First-principles data

Calculations on NiPdPt2Si4 in Pm, #6 (at 5 GPa) with DFT-PBE yield a cell length a of 5.456 Å, a b lattice parameter of 3.513 Å, a c-axis length of 5.899 Å, a mass density of 9.806 g/cm3, an avg. NN distance rNN of 2.378 Å and a min. Pt–1NN distance of 2.361 Å. With HSE06@PBE, we obtain for SnHfSr2O6 in C2/m, #12 a computed bandgap of 5.6 eV. Calculations on platinum (Pt) with DFT (LDA) yield a density of electronic states g(E) within roughly 0.2 eV on either side of the Fermi level of 1.717 states/eV per atom, a mean Fermi velocity ⟨vF⟩ of 4.498 10⁵ m/s, a Voigt–Reuss–Hill shear modulus of 68.08 GPa, a Young's modulus (Voigt–Reuss–Hill average) of 190.2 GPa, an elastic stiffness c11 of 381.6 GPa and an elastic stiffness c12 of 271.6 GPa. In experiments on it, the shear modulus is 61 GPa (fcc, commercial purity), the Young's modulus is 169 GPa (polycrystal, 293 K, annealed at 700 °C, dynamic), the C11 is 347 GPa (cubic, single crystal, 298 K) and the C12 is 251 GPa (cubic, single crystal, 298 K). Calculations on MnLiAs in P4/nmm, #129 with DFT-PBEsol yield a bulk modulus K of 45 GPa. With RPBE+D3, we obtain for a two-dimensional crystal of Bi2Se2Te (-0.8% biaxial strain in its plane) an E_strain of 1.213 meV atom⁻¹ and an average in-plane stress σ2D (+ tensile, − compressive) of -0.647 N/m. With DFT-PBE, we obtain for SnNb3S8 in P-4m2, #115 (remark: doubtful) a density of electronic states g(E) within roughly 0.4 eV on either side of the Fermi level of 0.704 states/eV per atom. With MACE-MPA-0 (machine-learned potential), we obtain for nickel chromite (NiCr2O4) in Fd-3m, #227 (+3% biaxial strain in the (001) plane) an E_strain of 16.96 meV atom⁻¹ and an average in-plane stress (σxx + σyy)/2 (tensile > 0) of 8.473 GPa. Calculations on rutile ruthenium(IV) oxide with TPSS yield a density of electronic states g(E) within roughly 0.2 eV on either side of the Fermi level of 0.522 states/eV per atom. With LAK, we obtain for Hf2PbSrO6 in P4/mmm, #123 a computed direct gap Eg,dir of 3.774 eV. Calculations on Ga4Mn in Im-3m, #229 (+2.4% biaxial strain in the (001) plane) with PET-OMat-S (machine-learned potential) yield a V/N of 18 Å³ per atom. With PBE+D3(BJ), we obtain for MgH4ZnO4 in P2/m, #10 (-1.2% biaxial strain in the (100) plane) a static relative permittivity of 8. Calculations on CdCaSbI in Pmm2, #25 (at 1 GPa) with DFT (r2SCAN) yield a minimum optical phonon frequency ω_min at the Γ point (imaginary modes negative) of 19.27 cm⁻¹.